Calculated properties

monoclinic VTi3GeSi7 (space group P2), neutral Ti vacancy defect (next to 10 Si), 36-site supercell by DFT (PBEsol) → electronic density of states near the Fermi level (within about 0.4 eV) 0.416 states/eV per atom
Cu2ZnCl4 (space group I-42m) by DFT (PBEsol) → average electron effective mass 0.32 m_0
GeSi3C (space group R-3m) by r2SCAN meta-GGA → mean atomic volume 17.1 Å³/atom
tetragonal BiPd6La (space group P4/mmm), neutral native Pd interstitial, 32-atom host supercell, chemical potentials taken from the elemental phases by r2SCAN meta-GGA → defect formation enthalpy ΔHf 0.72 eV
tetragonal In7MgSr2 (space group P-4m2), In-site Sn (site 2 of 5), sublattice concentration 1/28 by r2SCAN+SOC → ΔE_sub 0.37 eV
monoclinic Sn2SiSe3S (space group Cm) by DFT (PBEsol) → mean atomic volume 27.7 Å³/atom
triclinic ordered PdSe0.25S0.75 (space group P-1) by PET-MAD-S 1.6 (machine-learned potential) → bulk modulus B 122 GPa
Ta2N (space group P-31m), W substituting for Ta, 1 in 18 by DFT (PBEsol) → ΔE_sub 1.28 eV
hexagonal Cu2Au3Zr3(10-10) surface (space group P-62m), 11.9 Å thick by DFT (PBEsol) → specific surface energy 1.85 J/m2
hexagonal PdCo2(10-10) surface (space group P-62m), 7.8 Å thick by r2SCAN meta-GGA → specific surface energy 1.91 J/m2
monoclinic Cu2SiS3 (space group Cc), Si-site Sb, sublattice concentration 1/6 by r2SCAN+D4 (remark: doubtful: it includes the strain energy of another functional's geometry) → ΔE_sub 2.18 eV
BaScCuSe3 (space group Cmcm), Pb substituting for Cu, 16.7% Pb by r2SCAN+rVV10 → theoretical max. energy gap near EF 0.879 eV, theoretical energy gap between occupied and unoccupied states 0.000 eV